r2SCAN+rVV10 gives the reaction Ge2H6(g) → Ge2H5* + H* (dissociative adsorption) at facing atoms of two dimer rows (bare Si and bare Si) on clean Si(001)-2×1 (2.36 nm² cell) (remark: not checked against measurements) a ΔE_ads of the pre-reaction complex (negative when bound) of -0.71 eV.

LAK on r2SCAN geometries gives an O atom (neighbours Zn at 1.97 Å (which has 4 O), In at 2.14 Å (3 O), In at 2.19 Å (6 O), In at 2.25 Å (5 O); 2.92 Å from the defect) at an O vacancy holding one H (charge 0; as H on metal; the missing O was bonded to 2 In and 2 Zn; nearest metals Zn at 1.8 Å, Zn at 2.0 Å, Ga at 3.3 Å, In at 3.3 Å and In at 3.4 Å) in underdense amorphous InGaZnO4 of density 5.24 g/cm³ (remark: not checked against measurements; a learned potential made the glass; it may ionize in a larger cell; this form is never the stable one in HSE06) an isotropic ¹⁷O hyperfine constant a_iso of -107 MHz, a smallest-magnitude ¹⁷O A-tensor principal component of -90.0 MHz, a ¹⁷O hyperfine principal value (intermediate in magnitude) of -91.0 MHz and a largest-magnitude principal value of the ¹⁷O hyperfine tensor of -139 MHz.

r2SCAN on HSE06 geometries predicts that a nitrogen atom occupying an oxygen lattice site neighboring a nitrogen atom occupying an oxygen lattice site in ferroelectric orthorhombic hafnium(IV) oxide (charge +3, spin 1/2, on the O site with 3 Hf at a mean 2.10 Å and the O site with 4 Hf at a mean 2.18 Å, about C1 symmetry, nucleus: O with 3 Hf at 1.96 to 2.12 Å, 3.06 Å from the atom with the most spin) (remark: the electron may be partly the host's own; the sign means little, as η is near 1) has a CQ(¹⁷O) of -1.21 MHz.

PBEsol ΔSCF on r2SCAN+rVV10 geometries gives a C atom (bonded to 3 H and N; one of 3 alike) of intact adsorbed NMe3 on pristine (010) facet of Pnma NiSi (smallest lattice constant b) (adsorption density 0.89 nm⁻²) (remark: its lab check passed, but had no case like this; the thin slab distorts; the surface is metastable, as it has a lower form) an EB(C 1s) (EF = 0, calibrated to one experimental line) of 286.19 eV.

r2SCAN ΔSCF predicts that a strontium atom occupying a hafnium lattice site neighboring a strontium atom occupying a hafnium lattice site in ordered Hf0.5Zr0.5O2 (Pc) (polar orthorhombic phase, Hf and Zr in alternate (001) planes, charge -2, atom: O with 1 O at 1.50 Å, 1 Zr at 2.11 Å, 2 Sr at 2.34 to 2.47 Å and 1 Hf at 2.81 Å, 2.3 Å from the defect) (remark: such values missed their lab check) has an initial-state term of ΔEB(O 1s) (defective minus perfect crystal, same site) of 2.38 eV.

r2SCAN+rVV10//rev-vdW-DF2 gives CH3CH2OH* → CH3CHOH* + H* on acac-precovered Rh(111) (1.9 acac/nm²) (1.57 nm² cell, acac: acetylacetonate) (remark: not checked against measurements; the slab's lower magnetic state isn't used) a surface reaction energy ΔE, each adsorbate in its own cell of 0.21 eV.

r2SCAN+rVV10 on r2SCAN geometries gives the recoil ejection of F from the surface of fluorinated anatase TiO2(001), with 4.7 terminal F per nm² (1.28 nm² slab at 0 K, outermost F launched along the outward normal, 1 bond to substrate Ti) (remark: not checked against measurements) a single-point removal energy of neutral F with no geometry optimization of 5.86 eV.

ωB97M-V/SMD//B3LYP-D4 with no outer waters predicts that the triply charged cation [Rh(NH3)2(H2O)4]³⁺ in water (singlet octahedral complex) has an IAO partial charge of Rh of 1.34 e, an average IAO charge per NH3 ligand of 0.39 e, an average IAO charge per water ligand of 0.22 e and a partial charge on the most positive H atom from intrinsic atomic orbital analysis of 0.455 e.

PBE0-D3(BJ) on r2SCAN+rVV10 geometries gives the reaction La-O + NH3 → La-NH2 + H-O of one molecule with one La-O bond in La2O3 in non-crystalline form (one typical reaction site, bond length 2.46 Å, first shell of the attacked La: 7 O, of the leaving O: 4 La at 104°, 106° and 135° to the bond) (remark: barely checked against measurements; a learned potential made the glass; other bonds change too; probably about 0.2 eV too low, to judge by coupled cluster on molecules; the search is unsure in glasses with a metal; includes the molecule's move from another atom, where it may react more easily; the attacked bond doesn't fully break) an Ea (from the molecule's lowest state next to the bond) of 1.22 eV.

r2SCAN+rVV10 predicts that a substrate-free ZrO2 film 5 cation layers thick, cut parallel to the (211) plane of the antipolar Pbca crystal (orientation given for a 10.1 × 5.3 × 5.1 Å bulk cell, top and bottom each with 4 × (O exchanged for 2 F) per 91 Å²) (remark: not checked against measurements) has an interlayer separation Δz between cation planes 1 and 2 (plane 1 at the surface, two-face average) of 2.960 Å and an interlayer separation Δz between cation planes 2 and 3 (plane 1 at the surface, two-face average) of 2.958 Å.

r2SCAN on HSE06 geometries gives Pd on Al's site in wurtzite AlN (P63mc) (charge +1, spin 1, about C3v symmetry, nucleus: N with 4 Al at 1.87 to 1.90 Å, 4.79 Å from the atom with the most spin, mean of 6 alike) a ¹⁴N nuclear quadrupole coupling constant of -0.05 MHz and a Voronoi spin population of the atom of 0.022 electrons.

ωB97M-V//ωB97X-D3(BJ) gives the gas-phase ion-pair formation e⁻ + SbMe2(NEt2) → SbMe(NEt2)⁺ + CH3⁻ + e⁻ (remark: not checked against measurements) a thermochemical threshold at 0 K of 8.67 eV.

RPBE//r2SCAN+rVV10 gives the reaction AsHC(CH3)3* → AsH* + H* + CH2C(CH3)2(g) (β-hydride elimination; the group's β H atom goes to a surface Ga atom that is two bonds from its site) at a threefold atom at the trench's edge and the dimer atom that it bears (Ga-AsHC(CH3)3 and As-H) on otherwise bare β2(2×4)-reconstructed GaAs(001) surface (cell cross-section 2.55 nm² parallel to the surface) (remark: not checked against measurements; a lower path may exist; the reference surface relaxed to a lower form) a ΔE‡ of 2.56 eV and an Ea,rev (from an intermediate) of 1.12 eV.

hybrid DFT (HSE06) predicts that interstitial C near the interface of amorphous HfO2 on amorphous InGaZn4O7 (4.3 Å into the amorphous HfO2 from interface 1, bonded to 3 O at charge +4, bonded to 1 Hf + 2 O at charge +2) (remark: one site in one model) has an integrated spin density in charge state +3 of 1 μ_B, a shortest bond length of the C atom, to O, charge state +3 of 1.292 Å, an IAO atomic charge of C for the defect in charge state +3 of 0.43 e and a maximum on-site spin moment from Hirshfeld partitioning, on C, charge state +3 of 0.42 μ_B.

hybrid DFT (HSE06) predicts that migration of the chromium interstitial in argutite (germanium(IV) oxide) (path: the lowest for long-range travel along one line, charge +3) (remark: a rival form or path lies close; the supercell may bias an open shell's anisotropy; not checked against measurements) has a rate of change of the diffusion barrier with equibiaxial tensile strain in the (001) plane of 134 meV/%, a lower limit over orientations of the slope of hopping barrier versus tensile strain, uniaxial loading along [100] of -95 meV/% and a highest change in migration barrier per unit tensile strain over all orientations, uniaxial stress along [100] of 169 meV/%.

DD-RSH-CAM predicts that an interstitial platinum atom in tetragonal perovskite barium metatitanate (remark: the perfect host is probably unstable at 0 K; a lower state may be missing; this method missed its lab check on levels) has a ZPL energy for electron capture by the +3 charge state of 3.36 eV, a lattice relaxation energy for electron capture by the +3 charge state of 1.07 eV, an average phonon energy for electron capture in charge state +3 of 79 meV, a lower-bound estimate of the Huang–Rhys parameter S for electron trapping in charge state +3 of 13.6, a classical ΔEb for nonradiative electron capture at charge +3 of 1.22 eV and a luminescence band maximum for radiative capture of an electron by the defect with charge +3 of 2.29 eV.

DFT (r2SCAN) predicts that a Ga atom (bonded to 4 O; 3.59 Å from the defect) at an O vacancy holding two H (charge +2; as one H on metal and a hydroxyl; the missing O was bonded to 3 Ga; nearest metals Ga at 1.7 Å, Ga at 2.1 Å, Ga at 2.9 Å, Ga at 3.3 Å and Ga at 3.4 Å) in am-Ga2O3 (remark: not checked against measurements; a learned potential made the glass; without the cell's charged background, about 0.2 eV higher per unit of positive charge; with the core hole its sign may differ) has an initial-state chemical shift of the Ga 1s binding energy from its mean in the defect-free film of 0.48 eV and an initial-state gallium 1s core-electron binding energy minus that of the same atom without the defect of 0.10 eV.

PBEsol + harmonic transition-state theory on rescaled r2SCAN geometries and vibrations predicts that B migration by the interstitial mechanism in Ti2CN (I41/amd) (in the fastest direction, within the (001) plane) (remark: not checked against measurements; most of the impurity would be trapped at vacancies, so a measured diffusivity would be lower) has a base-10 logarithm of the diffusivity D (m²/s) at 100 °C of -24.7, a base-10 logarithm of the diffusivity D (m²/s) at 400 °C of -16.7, a base-10 logarithm of the diffusivity D (m²/s) at 800 °C of -13.0, an Arrhenius activation energy Ea of diffusion at 400 °C of 1.33 eV and a log₁₀ of the diffusivity prefactor in m²/s at 400 °C of -6.8.

r2SCAN-D4//ωB97X-D3(BJ) gives the gas-phase dissociative electron attachment e⁻ + Ti(NCO)(NMe2)3 → Ti(NMe2)3 + NCO⁻ (remark: not checked against measurements) a thermochemical threshold at 0 K of 1.67 eV.

r2SCAN ΔSCF gives an O atom (bonded to 3 Hf at 2.10 to 2.45 Å and 1 La at 2.29 Å; bonded to the added La; 3.2 Å into the monoclinic HfO2(010) from the electrode's outer plane) at La on Ti's site (1.0 Å outside the electrode's outer plane) in a stack of metal-insulator-metal stack of monoclinic (010) HfO2 with (001) TiN electrodes (remark: atoms' shifts narrowly missed their lab check; one small model of the interface; the stack has a lower, rebuilt form; includes a wider rearrangement of the stack; the oxide's binding energies are probably too high) an O 1s core-electron binding energy (CEBE) from the Fermi level, with one-line calibration to experiment of 530.80 eV.

r2SCAN-D4//ωB97X-D3(BJ) predicts that the gas-phase dissociative electron attachment e⁻ + RhCp(vtms) → RhCp⁻ + SiMe3(vinyl) (vtms: vinyltrimethylsilane) (remark: not checked against measurements) has a thermochemical threshold at 0 K of 1.75 eV.

PBEsol on r2SCAN+rVV10 geometries predicts that perovskite-phase SrTiO3 with Bi occupying 2 of the Sr sites and Sc occupying 2 of the Ti sites in 8 formula units (one SQS realization, cell and ions fully relaxed at 0 GPa, Cc, axes apc ≤ bpc ≤ cpc) (remark: not checked against measurements) has an average a-axis dynamical effective charge of bismuth of 4.63 e, an avg. Bi Born effective charge (BEC, bb component) of 4.17 e, a mean Bi Born charge Z* parallel to the c axis of 4.17 e, an average a-axis dynamical effective charge of strontium of 2.48 e, an avg. Sr Born effective charge (BEC, bb component) of 2.67 e and a mean Sr Born charge Z* parallel to the c axis of 2.67 e.

TASK on r2SCAN geometries predicts that Se-doped GaSb (F-43m, 5.5×10²⁰ cm⁻³, 3.12% of Sb sites substituted) (periodic doping, neutral charge state, lattice vectors held at pristine r2SCAN+rVV10 values, SOC off) (remark: not checked against measurements) has an impurity potential seen by electrons 0.14 eV from EC at a crystal momentum transfer of 0.89 Å⁻¹ (rms matrix element × V_cell) of 180 eV Å³.

r2SCAN ΔSCF on r2SCAN+rVV10 geometries predicts that a C atom (bonded to 3 H and N; the lower in binding energy of 2 such) of intact adsorbed SiMe3(NMe2) on bare 4H-SiC(11-20) (coverage 0.93 per nm²) (remark: its lab check passed, but had no case like this; at best metastable, as a reacted form is lower) has a C 1s binding energy (referenced to the vacuum level of the adsorbate-free surface, calibrated to one measured line) of 290.86 eV, a ΔEB(C 1s) relative to the substrate line of 3.05 eV, a C 1s initial-state shift vs. the substrate line of 1.64 eV and a final-state component of the C 1s CLS (referenced to the substrate line) of 1.41 eV.

r2SCAN on r2SCAN+rVV10 geometries gives fluorine-doped 2H-WSe2 (P63/mmc) at a doping level of 6.7×10²⁰ atoms/cm³ (2.08% Se-site substitution) (bulk van der Waals crystal, ordered neutral dopants, lattice fixed at undoped-host r2SCAN+rVV10 values, m (Cs) site, without spin-orbit coupling) (remark: not checked against measurements; another form is close in energy, and other methods may prefer it) a theoretical mean height above the valence band edge of the majority-spin impurity band in the forbidden gap of 0.37 eV, a theoretical lower edge of the majority-spin in-gap impurity band relative to the VBM of 0.32 eV, a theoretical top of the spin-up (majority) in-gap impurity band, referenced to the valence band top of 0.39 eV, a fractional occupation of the majority-spin impurity band in the band gap of 100 %, a F character of the majority-spin in-gap impurity band of 6 % and a degree of localisation of the majority-spin in-gap impurity band on the atoms neighbouring F of 62 %.

hybrid DFT (HSE06) gives substitutional gold in C (carbon) (Fd-3m) (charge -1, spin 1, about C3v symmetry, nucleus: C with 4 C at 1.52 to 1.55 Å, 3.94 Å from the atom with the most spin, mean of 6 alike) a smallest-magnitude principal value of the ¹³C hyperfine tensor of 16.4 MHz, a ¹³C hyperfine tensor eigenvalue with the second-largest absolute value of 16.4 MHz, a largest-magnitude principal component of the carbon-13 HFC tensor of 21.8 MHz and a part of the ¹³C hyperfine constant a_iso due to core-electron spin polarization of -1.48 MHz.

DFT (LDA) predicts that anatase TiO2 with 2 Y for Ti and 1 W for Ti in 16 formula units (lowest arrangement found, stress-free, space group P1) (remark: not checked against measurements) has a theoretical VBM–CBM gap of 2.10 eV.

r2SCAN+rVV10 predicts that the ligand transfer F* + BBr3 → Br* + BFBr2, which hands Br to a top Li atom (originally bonded to 5 F) on LiF(100) facet (simulation cell with a 1.18 nm² cross-section parallel to the surface) has a ZPE correction to E_ads before reaction of 0.02 eV and a ZPVE correction to ΔE_rxn (separated products relative to separated reactants) of 0.02 eV.

HISS predicts that P-for-In substitution near the interface of pseudomorphic In0.5Ga0.5As on InP(001) (in InP, 6.8 Å from interface 1, bonded to 4 P atoms) (remark: one site in one model; the same calculation in HSE06 missed its lab check) has an effective correlation energy U_eff at charge state +1 of 0.14 eV and an effective correlation energy U_eff at charge state 0 of 0.73 eV.

rev-vdW-DF2 predicts that the reaction Ru(acac)2(CO)2* → Ru(CH3C(O)CC(CH3)O)(acac)(CO)2* + H* on Al-terminated RuAl(100) precovered with 1.9 CH3CH(CH2)CH3 per nm² (1.61 nm² cell, acac: acetylacetonate) has a transition-state C–H bond length for the bond being broken of 1.57 Å, a rigid-slab imaginary frequency at the first-order saddle point, given as a positive number of 1084 cm-1, a Q_ads^TS (Bader, net) of -3.79 e and a ZPE(TS) − ZPE(reactant state) of -0.18 eV.

r2SCAN+rVV10 on rescaled r2SCAN geometries gives chlorine trapped by the titanium vacancy in TiB2 (titanium diboride) (P6/mmm) (Cl coordination: 6 B + 2 Ti) (remark: not checked against measurements) an interstitial Cl–vacancy binding energy without zero-point correction (positive = attractive) of 6.86 eV and a vacancy trap binding energy for the chlorine interstitial (attraction positive, r2SCAN ZPVE included) of 6.91 eV.

RPBE//rev-vdW-DF2 gives hydrogen loss from adsorbed (CH3)3CNH2 ((CH3)3CNH2* → CH3C(CH2)(CH3)NH2* + H*) on the Ir(111) slab carrying 1.9 preadsorbed C5H4Me groups per nm² (1.61 nm² of surface per periodic cell) (remark: the clean surface's cell may differ in width) a coverage-induced shift of the transition-state energy from its clean-surface value, both relative to the gas phase of 0.85 eV.